Simulation summary

PBEsol predicts that a two-dimensional crystal of BiSb3SeTe5 (in-plane uniaxial ε = +4%, ⊥ shortest lattice translation) (remark: doubtful) has a VBM depth below vacuum of 4.98 eV.
PBEsol+D3(BJ) gives a two-dimensional crystal of Sb2SeS2 (+1.5% in-plane biaxial strain) a VBM depth below vacuum of 5.33 eV.
PBEsol gives a sheet of HfSn2Se6 (on the lattice of HfSn2S6) a VBM depth below vacuum of 5.43 eV.
HSE06@PBE predicts that a two-dimensional crystal of platinum oxide PtO2 has a VBM depth below vacuum of 8.01 eV.
HSE06 gives a sheet of CdSn5O6 (remark: doubtful: this k-mesh is coarse for a metal) a VBM depth below vacuum of 5.31 eV.
HSEsol predicts that a sheet of GeBiSbTe4 (+3.6% biaxial strain in its plane) (remark: doubtful) has a VBM depth below vacuum of 5.76 eV.
HSEsol gives a two-dimensional crystal of ordered PbSe0.75Te0.25 (remark: doubtful) a VBM depth below vacuum of 4.64 eV.
PBEsol gives a two-dimensional crystal of BiOF a VBM depth below vacuum of 6.86 eV.